r2SCAN, of the electrons alone predicts that P2SeS2 in C2 has a refractive index of 2.537 and a birefringence of 0.786.